DFT-LDA predicts that monoclinic Pb2HgO2Cl2 (C2/m) ((010)-plane biaxial strain: -1.2%) has a mean atomic volume of 20.3 A^3/atom.
MACE-MPA-0 (machine-learned potential) gives orthorhombic Hf3Pd4Si4 (hafnium palladium silicide) (Immm) (remark: without LO-TO splitting) a highest phonon wavenumber at q = 0 (without LO–TO splitting) of 394 cm⁻¹.
rVV10 predicts that C20H16Br4FeS8Se8 (P-1) (+1% uniaxial strain along [010]) has a distance from H to its farthest first-shell neighbor of 1.100 Å.
HSE gives orthorhombic intermetallic Ti5Mo6Cu (Immm) a mean atomic volume of 15.2 A^3/atom.
OFR2 gives trigonal TaOsAgO6 (tantalum osmium silver oxide) (P312) (+2% biaxial strain in (0001), no Poisson relaxation) a net spin moment of 0.22 Bohr magnetons per atom.
DFT-LDA predicts that tetragonal intermetallic ZrCrAl6 (P4/mmm) has an enthalpy of formation of -0.29 eV/atom.
evGW0@r2SCAN predicts that triclinic C8H26Al2N4 (P-1) has a calculated minimum direct band gap of 6.579 eV.
r2SCAN+D3(BJ) gives NbMoS4 (P2/m) an index of refraction at 193 nm of 1.842 and an optical extinction coefficient at a wavelength of 193 nm of 2.230.
GGA-PBEsol predicts that cubic Ba2CdReO6 (barium cadmium rhenium oxide) (Fm-3m) has a C44 of 48.58 GPa, a maximum atom-resolved spin moment of 0.482 Bohr magnetons, a polycrystalline Poisson's ratio ν (Hill average) of 0.324, a polycrystalline longitudinal elastic wave velocity v_l of 5.139 km/s, a polycrystalline shear wave velocity of 2.623 km/s and a θ_D from elastic constants of 360.9 K.
PET-OMat-S (machine-learned potential) predicts that hexagonal In4SnC2Se (P-6m2) has an incompressibility of 70 GPa.
r²SCAN gives In5GaNAs5 (Cm) (at 6 GPa) a distance from In to its farthest first-shell neighbor of 2.645 Å and a (V − V_0)/V_0 of -7.528 %.
evGW0@r2SCAN predicts that Sc2In2P3F3 (C2) (-3% uniaxial strain along [010]) has a calculated minimum direct band gap of 1.587 eV.